Simulation summary

KFeCr2O8 (C2/m), neutral chromium vacancy defect (Vac(Cr)), 36-atom supercell by r2SCAN+rVV10 (remark: not the ground state) -> total spin moment per cell 15 Bohr magnetons, maximum spin magnetic moment on a single atom 3.976 Bohr magnetons
AsP3 (R3), neutral interstitial hydrogen atom (H(i)), 36-atom supercell by r²SCAN -> max. displacement of host atoms 0.459 Å
O1-nickel(IV) oxide (P-3m1), phosphorus dopant on an oxygen site (P(O)), sublattice concentration 1/18 by r2SCAN+D3(BJ) (remark: doubtful) -> substitution energy E_sub -1.58 eV
MgLa4N (P-1), oxygen dopant on a nitrogen site (O(N)), sublattice concentration 1/6 by BEEF-vdW -> average DOS within approximately ±0.4 eV of the Fermi level 1.137 states/eV per atom
CaRuRhC2 (I-4m2) by PET-OMAD-S (machine-learned potential) -> heat of formation 0.04 eV per atom
hexagonal ditungsten trinitride, boron dopant on a nitrogen site (B(N)) (3-fold site), sublattice concentration 1/24 by SG4 -> average DOS within approximately ±0.4 eV of the Fermi level 0.235 states/eV per atom
ordered In0.6Ga0.4As0.4Sb0.6 (F222), cadmium dopant on an indium site (Cd(In)) (next to 4 As), sublattice concentration 1/9 by HSE06 -> calculated HOMO-LUMO gap 0.000 eV
TiFe2Rh (F-43m), (110) slab, 4.2-Å-thick slab by PBEsol+SOC (remark: doubtful) -> workfunction 4.49 eV
CoCu2Al4 (R-3m), neutral cobalt on the copper site (Co(Cu)), 28-atom supercell by r²SCAN -> average DOS within approximately ±0.4 eV of the Fermi level 0.418 states/eV per atom, near-EF spin polarization -24.87 %, total spin moment per cell 4.774 Bohr magnetons, maximum spin magnetic moment on a single atom 1.169 Bohr magnetons
In2AlSb3 (Pmmn), (010) slab, 11.7-Å-thick slab by PBEsol -> workfunction 4.19 eV
In3AlP3As (Pmm2), neutral As vacancy, 32-atom cell by r²SCAN -> calculated largest gap near EF 0.300 eV, calculated HOMO-LUMO gap 0.000 eV
V2Ti2O7 (P-1) by r²SCAN -> mean atomic volume 12.0 Å³ per atom
Al6PAs3Sb2 (Pm), neutral arsenic vacancy defect (Vac(As)) (site 2 of 3), 24-atom supercell by r²SCAN -> mean outward displacement of first-shell atoms from the defect site -0.119 Å, max. displacement of host atoms 0.727 Å
Sr3Cu2Ga7 (C2/m), zinc dopant on a copper site (Zn(Cu)), sublattice concentration 1/6 by HSE06 -> average DOS within approximately ±0.4 eV of the Fermi level 0.314 states/eV per atom
CdSnO3 (cadmium metastannate) (Pnma), (100) slab, 11.2-Å-thick slab by LDA (remark: doubtful: it includes the strain energy of another functional's geometry) -> E_surf 1.40 J/m^2
cassiterite (tin(IV) oxide), zirconium dopant on a tin site (Zr(Sn)), sublattice concentration 1/16 by r²SCAN -> substitution energy E_sub -5.21 eV